aminated monoclinic HfO2(001) (bridging NH2: 3.8 nm⁻², bridging OH: 3.8 nm⁻²), surface Hf atom (bonded to 6 O and N, and to F of the adsorbate; 1.5 Å below the adsorbate-free surface's top heavy atom) beside intact adsorbed BF3, θ = 0.95 nm⁻² by r²SCAN ΔSCF on r²SCAN+rVV10 geometries (remark: its lab check passed, but had no case like this; the surface is metastable, as it has a lower form; less sure for a transition metal in a compound) => core-level Hf 4f7/2 binding-energy shift (relative to the substrate's own line) 0.38 eV, initial-state part of the Hf 4f7/2 shift (relative to the substrate's own line) 0.27 eV, final-state (screening) part of the Hf 4f7/2 shift (relative to the substrate's own line) 0.11 eV